Simulation summary

- GaN (gallium mononitride), Ca-vacancy pair (Ca<sub>Ga</sub>–V<sub>N</sub>), in its lowest form at each charge: r²SCAN (remark: not checked against measurements) relaxation volume in charge state +1 with the Fermi level at the valence band maximum 11.0 Å3, defect relaxation volume in charge state +1 at E<sub>F</sub> = E<sub>CBM</sub> 16.7 Å3, biaxial strain coefficient of the formation energy ((001) plane, tensile strain positive) in charge state +1, Fermi energy at the valence-band maximum -263 meV/%, strain sensitivity of the defect formation energy under [100] uniaxial tensile stress, signed minimum over orientations (q = +1, Fermi level at VBM) -95 meV/%, max. dE_f/dε over orientations (uniaxial stress ∥ [100], tensile ε > 0, q = +1, E<sub>F</sub> = E<sub>VBM</sub>) -76 meV/%
- adsorbate-free Rh(111) surface, ordered monolayer of the carboxylic acid C12H24O3 (R-COOH → RCOO* + ½ H2, R = 11-hydroxyundecyl), 5.36 molecules per nm², 1 per cell: r2SCAN+rVV10 on rev-vdW-DF2 geometries (remark: not checked against measurements) grafting energy per molecule from the vapour onto the ungrafted surface (favourable when negative) -1.88 eV, bare-substrate work function 5.25 eV
- Σ7 (321) symmetric tilt boundary about [-111] in CsCl-type NiAl with cobalt in place of nickel, 3.26 solute atoms per nm²: r²SCAN (remark: the functionals differ on the solute's moment) magnetic moment at the Co solute site 1.02 Bohr magnetons
- monoclinic hafnium dioxide (P2<sub>1</sub>/c), La-W pair (La<sub>Hf</sub>–W<sub>Hf</sub>), charge +1: r²SCAN Bader charge of one O atom 3.1 Å from the defect center -1.27 e, Bader charge of one O atom 3.2 Å from the defect center -1.35 e, Bader charge of one O atom 3.3 Å from the defect center -1.27 e, Bader charge of one Hf atom 3.4 Å from the defect center 2.66 e, Bader charge of one O atom 3.6 Å from the defect center -1.34 e, Bader charge of one O atom 3.7 Å from the defect center -1.28 e
- 3C-SiC (F-43m) with Be on 6.25% of the Si sites (3.0×10²¹ cm⁻³), periodic array of neutral dopants, at the undoped r2SCAN lattice, site symmetry -43m: r²SCAN (remark: not checked against measurements; another form is close in energy, and other methods may prefer it) SOC-induced change in E<sub>VBM</sub> − E<sub>F</sub> (undoped host, rigid-band approximation, same hole concentration) 0.005 eV
- bare AlN(10-10) surface, ordered monolayer of the carboxylic acid C12H24O3 (R-COOH → RCOO* + H*, R = 11-hydroxyundecyl, H* on a surface anion), 2.59 molecules per nm², 2 per cell: rev-vdW-DF2 (remark: this kind of calculation missed its lab check; such tilts were far too large) mean θ<sub>tilt</sub> (tail axis to surface normal) 64.5 °
- m-zirconium oxide, Mg-vacancy pair (Mg<sub>Zr</sub>–V<sub>O</sub>), charge -2, on the O site with 4 Zr at 2.15 to 2.27 Å, atom: Mg with 6 O at 2.02 to 2.43 Å, part of the defect: HSE06 ΔSCF on r2SCAN geometries (remark: such values missed their lab check, which had only other elements; the frozen core may make Mg's shifts 10 to 20% too large) ΔE<sub>B</sub>(Mg 2p) relative to Mg_Zr (q = -2) -0.17 eV
- Ga_As defect near the Al<sub>2</sub>O<sub>3</sub>/In<sub>0.5</sub>Ga<sub>0.5</sub>As(001) interface with cation termination, 0.7 Å into the In0.5Ga0.5As from interface 2, the lower cation-terminated (001) face of In0.5Ga0.5As against Al2O3, at a site bonded to 2 Ga + 2 In: HISS (remark: one site in one model; shallow levels aren't counted; includes a wider rearrangement of the stack; the defect moves or rebonds away from this site) stable defect charge at E<sub>F</sub> − E<sub>V</sub> = 0, with E<sub>V</sub> that of In<sub>0.5</sub>Ga<sub>0.5</sub>As 2 e, lowest-energy charge state with the Fermi level at the In<sub>0.5</sub>Ga<sub>0.5</sub>As CBM 0.00 e
- the second transition state in the aqueous cleavage of the Zr-O bond of Zr(OSiH3)2(OH)-OSiH3 (a cluster model of a silicate of Zr) by HCl, 3 further explicit waters, etchant at 1 mol/L, its parts already together, a path on which the metal first binds the new group; at this point: 3 H transfers: B3LYP-D4/C-PCM interatomic distance r(Zr-O) for the bond to the departing group 2.136 Å, magnitude of the imaginary vibrational frequency 540 1/cm
- ZrSiO4 (I41/amd), interstitial F: DD-RSH-CAM (remark: this charge state isn't settled) shortest F–Si bond length, q = +2 1.61 Å
- aqueous cleavage of the Sn-O bond of Sn(CH3)(OH)2-OSn(OH)2CH3 (a cluster model of a tin-oxo resist) by oxalic acid, 3 further explicit waters, etchant at 1 mol/L, a path on which the metal first binds the new group: LC-ωPBE-D3(BJ)/SMD//B3LYP-D4 (remark: this method missed its lab check; the metal has fewer neighbors than in many solids, so may react far more easily than its film; the metal may hold too few waters; ωB97M-V's barriers on metals are below measured ones; forms with a further bridge, which can be much lower, were left out) activation free energy at 25 °C (largest rise from the reactants or any earlier minimum) 33.3 kJ/mol, common logarithm of the transition-state theory (TST) rate per bond per second in 1 molar etchant at 25 °C 7.0
- amorphous Ta72Al18N10, melt-quenched: PBEsol (remark: a learned potential made the glass) density (ρ) 13.9 g/cc
- bare m-WO<sub>3</sub>(001) with adsorbed ZrCl<sub>4</sub>, coverage 0.92 per nm², intact: rev-vdW-DF2//r2SCAN+rVV10 (remark: not checked against measurements) binding energy to the surface (negative if bound) -1.24 eV
- hydroxylated hexagonal La<sub>2</sub>O<sub>3</sub>(0001) at a coverage of 10.0 OH per nm², band of the O-H stretch of weakly hydrogen-bonded OH bonded to three La (the higher in wavenumber of 2 such; 2 modes per cell) at the reacting site before the step O-H* + HfCl4 → O-HfCl3* + HCl, 1.2 nm² cell: PBEsol (remark: such values missed their lab check in r2SCAN+rVV10; one of several forms of this termination) intensity-weighted harmonic frequency ΣI_iω_i/ΣI_i 3480 1/cm
- CH<sub>3</sub>OH* dissociation into CH<sub>3</sub>* and OH* on Ir(211) with 9.1 preadsorbed CO per nm², 1.09 nm² cell: harmonic transition-state theory on r2SCAN+rVV10//rev-vdW-DF2 (remark: the same calculation in rev-vdW-DF2 missed its lab check on clean surfaces' barriers; only an estimate, as no saddle converged) lg(k<sub>fwd</sub>/s⁻¹) at 200 °C -5.8, lg(k<sub>fwd</sub>/s⁻¹) at 300 °C -2.7, lg(k<sub>fwd</sub>/s⁻¹) at 400 °C -0.5, log10(k<sub>rev</sub>/s⁻¹) at 300 °C, per site at unit coverages 1.0, log10 of the reactive sticking coefficient at 300 °C, neglecting site blocking by the layer -12.2
- 4H-carborundum (P6<sub>3</sub>mc), Ag-on-Si substitution, 4H polytype, charge -2, spin 1/2, on the hexagonal site of Si, about C1 symmetry, nucleus: Si with 4 C at 1.84 to 1.90 Å, 1.84 Å from the atom with the most spin: PBEsol on HSE06 geometries Voronoi spin population of the atom 0.019 electrons
- a-InZnO (In:Zn = 1:3), O atom (bonded to 1 In and 2 Zn; to 1 In and 3 Zn without the defect; 2.97 Å from the defect) at interstitial H (charge -1; as H on metal; nearest metals Zn at 1.6 Å, Zn at 1.7 Å, Zn at 2.0 Å, Zn at 2.6 Å and Zn at 3.4 Å): LAK on r2SCAN geometries (remark: such values missed their lab check; a learned potential made the glass; usually not the lowest form at this charge; the sign means little, as η is near 1) ¹⁷O quadrupole coupling constant (C_Q) -2.31 MHz
- beta-trisilicon tetranitride, vacancy-H pair (V<sub>Si</sub>–H<sub>i</sub>), net spin 0 μB at charge +1 and 1 μB at charge 0, in a metastable form at charge 0: HISS (remark: the same atoms are lower as another defect; such values missed their lab check) luminescence band width at 0 K for capture of an electron by the defect with charge +1 0.64 eV
- HfZrO<sub>4</sub> (hafnium zirconate) (Pc), Y-Y pair (Y<sub>Zr</sub>–Y<sub>Zr</sub>), polar orthorhombic phase, Hf and Zr in alternate (001) planes, charge -1, spin 1/2, about C1 symmetry, nucleus: O with 2 Hf at 2.10 to 2.17 Å, 1 O at 2.38 Å and 1 Y at 2.40 Å, with the most spin: HSE06 (remark: this charge is never the stable one) atomic p spin population ρ<sub>p</sub> (PAW sphere) 0.568 electrons
- amorphous multicomponent oxide with In, Ga and Zn cations in a mole ratio of 2:1:2, Zn atom (bonded to 4 O; 3.87 Å from the defect) at an O vacancy holding two H (charge +2; as one H on metal and a hydroxyl; the missing O was bonded to 3 In and 1 Zn; nearest metals Zn at 1.9 Å, In at 2.1 Å, In at 2.2 Å, Ga at 3.7 Å and In at 3.8 Å): HSE06 on r2SCAN geometries (remark: such values missed their lab check; a learned potential made the glass; the sign means little, as η is near 1) ⁶⁷Zn quadrupolar coupling constant C_Q -21.8 MHz
- amorphous multicomponent oxide with In, Ga and Zn cations in a mole ratio of 3:1:1, O atom (bonded to 3 In and 1 Ga; 3.16 Å from the defect) at an O vacancy (charge 0; the missing O was bonded to 2 In and 2 Zn; nearest metals Zn at 1.4 Å, Zn at 1.5 Å, In at 2.4 Å, In at 2.6 Å and Zn at 3.6 Å): HSE06 on r2SCAN geometries (remark: such values missed their lab check; a learned potential made the glass) ¹⁷O quadrupole coupling constant (C_Q) 4.40 MHz
- amorphous SiO<sub>2</sub> with a free OH density of 1.4 nm⁻², etch step (*O)2SiF2 + HF(g) + NH3(g) → (*O)SiF3 + *OH + NH3(g) (HF breaking the Si-O back bond, with NH3 as the proton's relay; once the site has reacted with 1 HF), at the Si that starts bonded to F at 1.58, F at 1.58, O at 1.59 and O at 1.61 Å, whose 1.59 Å bond breaks, 1.45 nm² cell: r2SCAN+rVV10 (remark: not checked against measurements; one patch of a glass that a learned potential made; one site of one small amorphous model; the surface is metastable, as it has a lower form) energy change on co-adsorbing the two unreacted molecules (negative means bound) -1.35 eV
- a-InZnO (In:Zn = 1:5), O atom (bonded to 1 In and 3 Zn at 1.95 to 2.13 Å), defect-free, quenched sample 3: HSE06 on r2SCAN geometries (remark: such values missed their lab check; a learned potential made the glass; the sign means little, as η is near 1) ¹⁷O quadrupole coupling constant (C_Q) -3.16 MHz
- amorphous In-Zn oxide (In:Zn = 2:1), O atom (neighbours In at 2.08 Å (which has 6 O), In at 2.12 Å (5 O), In at 2.14 Å (5 O)), defect-free, quenched sample 4, 1 eV broadening, energy scale calibrated to ZnO's measured peak: r2SCAN with half a core hole (remark: not checked against measurements; a learned potential made the glass) O K-edge XAS peak cross-section (1st of 4 peaks) 1.11 Mb, O K-edge XANES peak height (absolute cross section, 2nd of 4 peaks) 0.86 Mb, σ<sub>peak</sub> (O K-edge XAS, peak 3 of 4) 0.60 Mb, peak absorption cross section σ<sub>peak</sub> at the oxygen K edge (4th peak out of 4) 0.41 Mb